Crystal  Theory  Remark  ΔE for moving the solute from its most stable bulk Mo site to the segregation site (negative = downhill) [eV]
B diffusion along the Σ5 (001) twist grain boundary in bcc Mo  RPBE  the same calculation in r2SCAN missed its lab check  -3.17